## (101)-oriented alpha-cristobalite SiO<sub>2</sub> with 4.9 Q3 Si-OH surface sites per nm², band of the bend of CH bonded to two C and Ru (the 3rd highest in wavenumber of 3 such; 5 modes per cell) at the reacting site before the step O-Ru(EtCp)* + N2H4 → O-Ru(NHNH2)* + EtCpH (earlier: Ru(EtCp)(dmpd) binds at O-H and loses dmpd as Hdmpd; dmpd = 2,4-dimethylpentadienyl), in-plane cell area of 1.6 nm²
r2SCAN+rVV10 results
remark: such values missed their lab check in r2SCAN+rVV10
ω<sub>harm</sub> (lowest mode of the band): 839 cm^-1
position of the band's highest-lying mode in the harmonic approximation: 913 cm^-1